First-principles data

| formula | symmetry | theory | result |
|---|---|---|---|
| CaMn2Sb2 | P-3m1 | r²SCAN+rVV10 | mass density 5.03 g/cm^3; cohesion energy 3.57 eV per atom |
| YBi2O4Cl | P4/mmm | r²SCAN+rVV10 | mass density 7.66 g/cm^3; energy relative to competing phases -88 meV per atom; cohesion energy 5.07 eV per atom |
| Au2Sb4Te3 | P-3m1 | GGA-PBEsol | mass density 8.82 g/cm^3; electronic DOS g(EF) 0.46 per eV per atom |
| palladium(II) oxychloride (Pd₂OCl₂) | I4₁/amd | r²SCAN | mass density 4.97 g/cm^3; energy relative to competing phases 26 meV per atom; cohesion energy 3.32 eV per atom |
| Sn3RuMoO4 | R3m | GGA-PBE | mass density 6.52 g/cm^3; energy relative to competing phases 120 meV per atom; cohesion energy 5.03 eV per atom |
| HfNF | Pmmn | r²SCAN+D4 | mass density 8.96 g/cm^3; energy relative to competing phases 81 meV per atom |
| RbBaLaTi3O9 | Cm | r²SCAN | mass density 5.71 g/cm^3; energy relative to competing phases 16 meV per atom; cohesion energy 6.42 eV per atom |
| ScCu₄Sn | F4̄3m | r²SCAN | mass density 7.95 g/cm^3; energy relative to competing phases 98 meV per atom; cohesion energy 4.02 eV per atom; electronic DOS g(EF) 0.64 per eV per atom |
| Al2PBr3 | P21/m | r²SCAN+rVV10 | mass density 3.06 g/cm^3; energy relative to competing phases 108 meV per atom; cohesion energy 3.55 eV per atom |
| CsNa₂Ag₃P₂ | R3̄m | r²SCAN | mass density 4.75 g/cm^3; energy relative to competing phases 19 meV per atom; cohesion energy 2.64 eV per atom |
| ZnBe2I4Br2 | Ibam | rev-vdW-DF2 | mass density 4.15 g/cm^3 |
| Pd₂AgH₂ | P6₃/mmc | r²SCAN | mass density 9.79 g/cm^3; energy relative to competing phases 30 meV per atom; cohesion energy 3.21 eV per atom; electronic DOS g(EF) 0.25 per eV per atom |